Simulation summary

## TaMg2Cu3O6 (C2/m), (100) face
DFT-r2SCAN results
surface energy σ: 0.95 J m⁻²